First-principles data

[DFT-r2SCAN] GdZnAsO [P4/nmm], (101) surface, ending in Gd over ZnO, from the bulk band edges: ionization energy = 3.12 eV
[DFT-HSE06] CuAu-ordered GaAlN2, (112)-oriented surface, outermost layer GaAlN2, subsurface GaAlN2, from the bulk band edges: ionization energy = 6.67 eV